Hf4Ni3Rh (space group Pmm2, #25) by r2SCAN -> interband ε2 (3 eV) 13, interband ε2 (5 eV) 10
Zr2Al3Si2 (space group C2/m) by r2SCAN -> interband ε2 (0.5 eV) 67, interband ε2 (0.75 eV) 45, interband ε2 (1 eV) 32, interband ε2 (1.25 eV) 26, interband ε2 (1.5 eV) 24, interband ε2 (2 eV) 20
CMn5Si (space group Cmcm, #63) by r2SCAN -> interband ε2 (3 eV) 16, interband ε2 (5 eV) 9.5
Au5GaPd4 (space group C2/m, #12) by r2SCAN -> interband ε2 (0.5 eV) 46, interband ε2 (0.75 eV) 27, interband ε2 (1 eV) 33, interband ε2 (1.25 eV) 34, interband ε2 (1.5 eV) 24, interband ε2 (2 eV) 16
CoSc4Zr (space group P4/mmm, #123) by r2SCAN -> interband ε2 (0.5 eV) 46, interband ε2 (0.75 eV) 42, interband ε2 (1 eV) 37, interband ε2 (1.25 eV) 28, interband ε2 (1.5 eV) 19, interband ε2 (2 eV) 15
Fe4NiPt5 (space group P4/mmm) by r2SCAN -> interband ε2 (0.5 eV) 47, interband ε2 (0.75 eV) 24, interband ε2 (1 eV) 21, interband ε2 (1.25 eV) 21, interband ε2 (1.5 eV) 23, interband ε2 (2 eV) 29
HfPt6Rh (space group P4/mmm, #123) by r2SCAN -> interband ε2 (0.5 eV) 102, interband ε2 (0.75 eV) 76, interband ε2 (1 eV) 42, interband ε2 (1.25 eV) 30, interband ε2 (1.5 eV) 27, interband ε2 (2 eV) 31
AgGe3Ir4La2 (space group P-4m2, #115) by r2SCAN -> interband ε2 (3 eV) 15, interband ε2 (5 eV) 8.3